Computed values

Calculations on the second intermediate in the aqueous cleavage of the Si-P bond of SiF3-PH2 (a cluster model of phosphorus-doped silicon) by F⁻ (3 further explicit waters, etchant at 1 mol/L, associative path; at this point: adduct) with ωB97M-V/SMD//B3LYP-D4 yield a Si-P Wiberg bond order (bond to the leaving group) of 0.76, an intrinsic atomic orbital charge on the central Si of 1.77 e, an intrinsic atomic orbital charge on the leaving P of -0.32 e and a Si-O Wiberg bond order (new bond) of 0.35.
Calculations on the first transition state in the aqueous oxidation of the Si-P bond of SiH2(OH)-PH2 (a cluster model of phosphorus-doped silicon) by H2O2 with HCl (3 further explicit waters, etchant at 1 mol/L, its parts already together, multistep oxidation; at this point: Si-O forms and 2 H transfers) with ωB97M-V/SMD//B3LYP-D4 yield a Si-P Wiberg bond order (bond to the leaving group) of 0.97, an intrinsic atomic orbital charge on the central Si of 0.95 e, an intrinsic atomic orbital charge on the leaving P of -0.15 e and a Si-O Wiberg bond order (forming bond) of 0.24.